Compound; Symmetry; System; Functional; Remark; Result
clean C54-TiSi2(001) surface; -; "reaction Hf(NMe2)4 → C8H23HfN4* + H* (by C-H scission; Hf(NMe2)4 = tetrakis(dimethylamido)hafnium) at a full inhibitor layer of 3-hexyne (bound by hexyne → C6H9* + H*; 2.6 per nm²), in-plane cell area 1.57 nm², pressure of the gas 10 Pa"; transition-state theory on rev-vdW-DF2//r2SCAN+rVV10; "not checked against measurements; a product has no bond to the surface, and might desorb; the slab has a lower form; with estimated vibrations"; log10 of the reverse rate constant in s⁻¹ at 250 °C 8.8
silver cluster (n = 6) on a bare WC(0001) substrate with an tungsten-terminated surface; -; energetically preferred flat adsorption geometry; r2SCAN+rVV10; -; "r_min(Ag-Ag) within the cluster 2.82 angstrom; shortest distance to a surface W atom 2.74 angstrom; Q_Bader of the cluster -1.37 e; cluster-projected net spin moment, Hirshfeld scheme 0.0 μ_B; cluster adhesion energy referenced to the unrelaxed gas-phase cluster in its supported shape (positive means bound) 10.31 eV"
polar orthorhombic (Pca21) Hf0.5Zr0.5O2 with Ce on 12.5% of the cation sites; -; stress-free, one quasi-random Hf14Zr14Ce4O64 cell, uniform polarization reversal with oxygen crossing the cation planes, through Pbcm; DFT (PBEsol); not checked against measurements; "ΔE_sw (switching barrier) 148.8 meV per formula unit; energy difference between the reversed and initial states at fixed dopant positions 0.2 meV per formula unit; ½ΔP on switching, c-axis component 71.1 μC cm⁻²"
L12 InAg3; -; r2SCAN-optimized geometry; r2SCAN with spin–orbit coupling; -; ρλ at constant λ 9.18 ×10⁻¹⁶ Ω m²
amorphous ternary oxide containing indium and zinc in a mole ratio of 2 to 1; -; O atom (bonded to 4 In at 2.19 to 2.22 Å), non-defective cell, melt-quench realization 2; DFT (r2SCAN); "such values missed their lab check; a learned potential made the glass"; "¹⁷O quadrupole coupling C_Q (eQV_zz/h) -1.81 MHz; EFG tensor asymmetry 0.64"
In-Ga-Zn oxide (amorphous, 2:1:2 metal atomic ratio); -; "metal with a share of the trapped electrons at interstitial H (charge -1; with two electrons trapped on metals)"; DFT (r2SCAN); "such values missed their lab check, which had only other elements; a learned potential made the glass; most sites may ionize in a larger cell; some sites aren't minima in HSE06; most sites include a lasting rearrangement of the glass; most sites are probably less stable than at charge +1"; "average absolute ¹¹⁵In quadrupole coupling constant C_Q over 19 sites occupied by In 260 MHz; minimum magnitude of the ¹¹⁵In quadrupolar coupling constant C_Q over 19 In sites 143 MHz; upper end of the range of ¹¹⁵In C_Q magnitudes at 19 indium sites 381 MHz; standard deviation (1σ) of the magnitude of the ¹¹⁵In quadrupolar coupling constant C_Q over 19 In sites 62 MHz; mean magnitude of the ¹¹⁵In quadrupolar coupling constant C_Q over the 10 sites coordinated by 4 O 256 MHz; mean magnitude of the ¹¹⁵In quadrupolar coupling constant C_Q over the 8 sites coordinated by 5 O 261 MHz"
bare W(110); -; ordered monolayer of the phosphonic acid C10H6F17O3P (R-PO(OH)2 → RPO3H* + ½ H2, R = 1H,1H,2H,2H-perfluorodecyl); r2SCAN+rVV10 on rev-vdW-DF2 geometries; this kind of calculation missed its lab check; packing density with the lowest energy per molecule among 2.36, 2.83 and 3.54 3.54 molecules/nm²
a free-standing (100) film of 6 cation layers cut from antipolar orthorhombic (Pbca) ZrO2; -; indexed on a 10.1 × 5.3 × 5.1 Å cell, at -1.5% biaxial strain, bare; r2SCAN+rVV10; this method missed its lab check; "cation interlayer relaxation Δd_1,2 vs. bulk (counted from the surface inward, top and bottom averaged) -1.8 %; cation interlayer relaxation Δd_2,3 vs. bulk (counted from the surface inward, top and bottom averaged) 0.2 %; cation interlayer relaxation Δd_3,4 vs. bulk (counted from the surface inward, top and bottom averaged) -0.1 %"
H-precovered GaN(000-1); -; "reaction Ga(CH3)3(g) + H* → Ga(CH3)2* + CH4(g) (exchange with a surface group; the molecule's C atom bonds to the surface group's H atom, and the rest of the molecule stays on the surface) at a surface N atom, H coverage of 3/4 monolayer, surface supercell of 1.05 nm²"; r2SCAN+rVV10; -; "Bader charge of reacting N (TS) -1.60 e; Bader charge of reacting H (TS) 0.34 e; Bader charge of reacting Ga (TS) 1.43 e; Bader charge of reacting C (TS) -0.39 e"
O segregant at the Ti-terminated Mo(110)/TiN(111) coincidence interface; -; one solute per 0.98 nm² of interface, lattice-matched at 14:13 surface cells with a 0.8° twist, mismatch strain of 0.2% and -2.7% taken up by TiN; RPBE; "the same calculation in r2SCAN missed its lab check; an idealized interface, with no sites tried inside the TiN"; effect of solute on work of separation, per solute atom, Rice-Wang (positive = cohesion-enhancing, negative = embrittling), Mo-side fracture surface carrying the solute -1.10 eV
gaseous N2H2; -; name: diazene; binary-encounter-Bethe (BEB) theory on Hartree-Fock orbitals with an ωB97M-V threshold; not checked against measurements; "Maxwell-averaged electron ionisation rate coefficient ⟨σv⟩ at T_e = 2 eV 8.3e-17 m³/s; Maxwell-averaged electron ionisation rate coefficient ⟨σv⟩ at T_e = 3 eV 6.8e-16 m³/s; Maxwell-averaged electron ionisation rate coefficient ⟨σv⟩ at T_e = 5 eV 4.5e-15 m³/s; Maxwell-averaged electron ionisation rate coefficient ⟨σv⟩ at T_e = 10 eV 2.5e-14 m³/s"
gaseous Mo(NtBu)Cl2; -; name: (tert-butylimido)dichloromolybdenum; B2GP-PLYP-D3(BJ)//ωB97X-D3(BJ); not checked against measurements; "adiabatic IP 7.70 eV; electron affinity at the fixed neutral geometry 1.48 eV"
a-Al2O3 (7.2 OH/nm²); -; "bis(ethylcyclopentadienyl)ruthenium adsorbed on a full inhibitor layer of ethanol (bound by EtOH + OH* → C2H5O* + H2O; 5.4 per nm²), in-plane cell area 1.11 nm², pressure of the gas 10 Pa"; transition-state theory on r2SCAN+rVV10; "not checked against measurements; one patch of a glass that a learned potential made; the slab has a lower form; with estimated vibrations"; base-10 logarithm of the equilibrium fractional coverage of the intact adsorbate at 250 °C, without reactions -7.9
non-crystalline InGaZnO4 formed by cooling at 3 kelvin per picosecond; -; "Ga atom (bonded to 4 O; 3.78 Å from the defect) at an O vacancy holding one H (charge +1; as H on metal; the missing O was bonded to 3 In and 1 Zn; nearest metals Zn at 2.0 Å, In at 2.0 Å, In at 2.7 Å, In at 3.1 Å and Ga at 3.3 Å)"; HSE06 on r2SCAN geometries; "such values missed their lab check; a learned potential made the glass"; C_Q (e²qQ/h) of ⁷¹Ga -13.3 MHz
NiCl2(10-14); -; reaction Ni* + dmpe(g) → Ni(dmpe)* (dmpe = 1,2-bis(dimethylphosphino)ethane) at a top Ni atom (originally bonded to 5 Cl), 1.44 nm² cell; r2SCAN+rVV10; not checked against measurements; reaction energy of the ligand's uptake -2.76 eV
Al(C2H5)Br2* decomposition to AlBr2* + C2H5* on an Al-terminated γ-TiAl(110) slab; -; -; rev-vdW-DF2; this method puts whole depositions too far uphill; ΔE_rxn (species adsorbed separately) 0.23 eV
neutral hydrolysis of the Si–C bond of the SiC or SiCO model cluster Si(CH2SiH3)2(OH)-CH2SiH3 in water; -; direct pathway with no adduct intermediate, in pure water, 3 extra water molecules treated explicitly; ωB97M-V/C-PCM//B3LYP-D4; this method missed its lab check; "G_rel of the reactant complex (RC) at 25 °C, with the infinitely separated reactants set to zero 15.7 kJ/mol; Gibbs energy of the transition state relative to the separated reactants (Si-O forms, Si-C breaks and H transfer, 25 °C) 187.0 kJ/mol; ΔG(separated reactants → product complex) at 25 °C -74.2 kJ/mol"
gaseous tris(methylcyclopentadienyl)yttrium (Y(MeCp)3); -; "C atom (bonded to H, 2 C and Y; C-C 1.41 Å, C-Y 2.72 Å; one of 6 alike), isolated-molecule calculation"; PBEsol ΔSCF on r2SCAN+rVV10 geometries; its lab check passed, but lacked some of these elements; "C 1s binding energy (referenced to the vacuum level, calibrated to one measured line) 289.41 eV; ΔBE(C 1s) vs. gas-phase CH4 (reference C bonded to 4 H) -1.43 eV"
uncharged aqueous species [TiO(H3SiO4)2(H2O)3]; -; "distorted octahedral, singlet, ligand bound by 2 O, protonated at O ×6; ligand, in any protonation state: silicate"; B3LYP-D4/C-PCM with no outer waters; -; "shortest Ti–O bond distance to the ligand 1.905 angstrom; longest bond length from Ti to the ligand's O 1.910 Å; bond length R(Ti–O_oxo) 1.651 angstrom; length of the shortest Ti–OH₂ bond 2.167 angstrom; d_max(Ti–OH2) 2.650 angstrom"
As substituting for one Al atom in the outermost atomic layer of Al-terminated Al3Ti(110); -; -; rev-vdW-DF2; -; "vertical position of As above the clean surface's outermost atoms -0.09 angstrom; off-center displacement of As 0.09 angstrom; As–Al nearest-neighbour distance 2.58 angstrom; As–Ti nearest-neighbour distance 2.74 angstrom; Bader charge on As -1.51 e; maximum host-atom displacement 0.09 angstrom"
gas-phase ion-pair formation e⁻ + SiMe2(NH2) → SiMe2⁺ + NH2⁻ + e⁻; -; -; CCSD(T)//ωB97X-D3(BJ); not checked against measurements; thermochemical onset at 0 K 10.52 eV
NiMoP2; P63/mmc; r2SCAN-optimized geometry; r2SCAN with spin–orbit coupling + Boltzmann transport with a constant mean free path; "the same calculation in r2SCAN missed its lab check; the mean Hall coefficient's sign depends on the scattering that is assumed"; "ordinary Hall effect (OHE) coefficient in a weak a-axis magnetic field at 295 K (negative for electrons) 3.21 ×10⁻¹⁰ m³/C; ordinary Hall resistivity per unit field ρ_H/B at 295 K for weak B along c (negative for electron-like conduction) -9.89 ×10⁻¹⁰ m³/C; ordinary Hall coefficient R_0 in the weak-field limit at 295 K, averaged over directions (negative for electron-like carriers) -1.16 ×10⁻¹⁰ m³/C"
HfO2 (monoclinic, (001) orientation) on SiO2 (amorphous); -; "O atom (bonded to 2 Hf at 1.92 to 1.93 Å with an angle of 139°; 2.3 Å from the defect's centre; 0.3 Å into the monoclinic HfO2 from the interface) at interstitial H (charge -1; 1.2 Å into the monoclinic HfO2 from the interface) in a stack"; HSE06 ΔSCF; "atoms' shifts narrowly missed their lab check; one small model of the interface"; ΔBE of O 1s (reference: mean line inside monoclinic HfO2, defect absent) -1.19 eV
amorphous SiO2 with 4.1 OH per nm²; -; "etch step (*O)2SiF2 + HF(g) + HF(g) → (*O)SiF3 + *OH + HF(g) (HF breaking the Si-O back bond, with a second HF as the proton's relay; once the site has reacted with 1 HF), at a site where one Si atom starts bonded to F at 1.57, F at 1.58, O at 1.59, O at 1.61 Å, 1.45 nm² cell"; ωB97M-V//r2SCAN+rVV10; "r2SCAN+rVV10 missed its lab check on barriers; one patch of a glass that a learned potential made; one site of one small amorphous model; the surface is metastable, as it has a lower form"; "barrier height measured from the adsorbed state 1.36 eV; transition state energy with respect to the separated reactants 0.17 eV; transition-state energy relative to the adsorbed products 1.29 eV"